DFT results

Within GGA-PBEsol, BaSr2Ga2Al3 in P63/mmc, no. 194 is found to have a N(E) within ~0.4 eV of E_F of 0.457 states/eV per atom.